HSE06 hybrid DFT run on sapphire (aluminum(III) oxide), Niᵢ defect, zero net charge finished: Ni–Al distance to the 2nd nearest Al atom = 2.21 Å, Ni–Al stretching force constant for the 2nd nearest Al atom = 6.6 eV/Å², interatomic distance r(Ni–O) to the 4th closest O atom = 2.23 Å, k_stretch(Ni–O) for the 4th nearest O = 2.3 eV/Å², Ni–Al distance (3rd nearest Al atom) = 2.26 Å, Ni–Al bond-stretching force constant k (3rd closest Al atom) = 5.1 eV/Å²